Calculated properties

We ran rev-vdW-DF2 on Cl* on Rh(110) (Cl at 1.6 at./nm², strongest binding site) and found that its z(Cl) − z(top atoms of clean surface) is 1.98 Å, its minimum Cl–Rh interatomic distance is 2.36 Å and its QTAIM charge of Cl is -0.40 e.